First-principles data

Formula; Space group; Functional; Result
BaPbO3; Imma, no. 74; HSE06 hybrid DFT; computed band gap Eg 0.50 eV
PdCuGa6; C2/m, no. 12; r2SCAN meta-GGA; "dNN(Cu–Ga) 2.53 Å; minimum Ga–Ga interatomic distance 2.53 Å; dNN(Pd–Ga) 2.54 Å"